First-principles data

- Ti₂SiGeO₈ in Immm: PBEsol CBM effective mass 0.66 m_e
- Mg₂ZnO₃ (magnesium zinc oxide) in Pmmm, at a pressure of 6 GPa: vdW-DF-C09 volume per atom 9.3 Å³/atom
- ZnCl2, sheet: r2SCAN E_f -1.31 eV per atom
- WMo₂ReS₈ (tungsten molybdenum rhenium sulfide) in Pmm2, uniaxially strained by +1.5% along [001]: PBE+D3(BJ) longest W–X distance (X = first-shell neighbor) 2.411 angstrom, average strain perpendicular to the loading direction -0.233 %
- VBrCl in Cm, uniaxially strained by +1% along [100]: PBE+D3(BJ) net magnetization 0.00 μB per atom
- Fe5Ni in Cmmm, -1.5% biaxial strain in the (001) plane: PBE volume per atom 11.6 Å³/atom
- intermetallic CoCu₃ in I4/mmm: PBE near-Fermi-level density of states (DOS, window half-width ≈ 0.2 eV) 1.177 states/eV per atom, Fermi velocity averaged over the Fermi surface 1.908 10⁵ m/s, spin polarization ratio near the Fermi energy -75.41 %, highest spin moment of any atom 1.401 Bohr magnetons
- Sc2InN3 in P-3m1, +2.4% biaxial strain in the (0001) plane, other dimensions held: PBE calculated lowest direct band-gap energy E_dir 2.207 eV